- La2GdAl3F18 (space group Immm): HISS (remark: doubtful: it includes the strain energy of another functional's geometry) mixing enthalpy with respect to Fm-3m LaAlF6 and Fm-3m GdAlF6 2.698 meV atom⁻¹